| Crystal | Symmetry | Method | ε′(633 nm) | Dielectric loss factor ε″ at 633 nm wavelength |
|---|---|---|---|---|
| ErPdCu4 | #216 | r2SCAN | -2.2 | 14 |
| CaPt2Al5 | Immm | r2SCAN | -2.8 | 19 |
| Sc4Pd2AuZn | R-3m | r2SCAN | -3.8 | 6.6 |
| HfZrO | #156 | r2SCAN | 3.6 | 17 |
| NbNi2B4 | Immm | r2SCAN | 2.4 | 21 |
| Sr5Ge3 | #140 | r2SCAN | 15 | 11 |
| YAgBi2 | #129 | r2SCAN+rVV10 | 2.0 | 22 |
| LaTh4Se5 | #12 | r2SCAN+rVV10 | -8.2 | 4.8 |
| ScTiRhPt | #216 | r2SCAN | -3.3 | 6.9 |
| La2MgPt3Si4 | P-4m2 | r2SCAN | 3.2 | 14 |
| CaSb2 | #63 | r2SCAN+rVV10 | -3.3 | 15 |
| La3TeS2 | P-3m1 | r2SCAN+rVV10 | -1.9 | 2.5 |